{"formula": "Ag4HgGe2Te7", "sg": "Cc", "xc": "HSE06 hybrid DFT", "calculated band gap [eV]": 0.67}
{"formula": "Pb₅ZnSTe₅", "sg": "P3m1, #156", "xc": "PET-OMat-S+D3(BJ) (machine-learned potential)", "average volume per atom [Å³ per atom]": 39.4}